Computed values

formula  system  functional  remark  result
reaction H2* → 2 H* on Ru(10-15) precovered with 3.0 tmm per nm²  1.35 nm² cell, tmm: trimethylenemethane  rev-vdW-DF2  not checked against measurements; the search may have missed a lower arrangement of the layer  reaction energy at infinite separation of the adsorbed species -0.63 eV
amorphous AlN network  reaction Al-N + CH3OH → Al-OCH3 + H-N of one molecule with one Al-N bond, at one 1.86 Å bond picked for a low transition state, with the attacked Al bonded to 4 N, and the leaving N to 4 Al at angles of 86°, 107° and 162° to the bond, before the molecule comes  r²SCAN+rVV10  a learned potential made the glass  atoms-in-molecules (AIM) charge on the Al undergoing attack 2.39 e; q<sub>Bader</sub>(leaving N) -2.41 e
amorphous indium gallium zinc oxide with an atomic ratio of In:Ga:Zn = 3:2:1  H atom (of a hydroxyl; nearest O at 0.980 and 2.06 Å; its O has Ga at 1.96 Å (which has 4 O), Zn at 2.07 Å (4 O), Ga at 2.09 Å (4 O)) at interstitial H (charge -1; as a hydroxyl; nearest metals Ga at 2.3 Å, Ga at 2.6 Å, Zn at 2.6 Å, Ga at 2.7 Å and In at 2.9 Å)  r²SCAN  such values missed their lab check, which had only other elements; a learned potential made the glass; it may ionize in a larger cell; metals trap two of the electrons, and in HSE06 such forms are almost never as stable as charge +1  C_Q(²H) 0.251 MHz; electric field gradient asymmetry parameter 0.05
amorphous form of Ga<sub>2</sub>O<sub>3</sub>  O atom (bonded to 3 Ga; 2.75 Å from the defect) at an O vacancy (charge +2; the missing O was bonded to 3 Ga; nearest metals Ga at 1.8 Å, Ga at 2.5 Å, Ga at 2.5 Å, Ga at 2.5 Å and Ga at 3.1 Å)  r²SCAN  not checked against measurements; a learned potential made the glass; includes a lasting rearrangement of the glass; without the cell's charged background, about 0.2 eV higher per unit of positive charge; with the core hole its sign may differ  O 1s BE shift (initial state only) vs. mean O BE of the defect-free film 0.35 eV; defect-induced initial-state shift in the O 1s binding energy of the same atom 0.51 eV